{"formula": "an extra Cl atom in amorphous Al60Ti40", "case": "in one cell, at the highest saddle of the easiest endless path, with nearby atoms Al 2.24, Ti 2.35, Ti 2.42 Å away", "xc": "DFT-r2SCAN", "remark": "a learned potential made the glass", "atoms-in-molecules (AIM) net charge on the Cl atom [e]": -1.04, "approximate partial molar volume of chlorine (per atom) [Å^3]": 28.0, "Cl-induced change in total cell magnetization [μ_B]": 1.02, "largest shift in a host atom's position (one aluminum atom) [angstrom]": 2.23}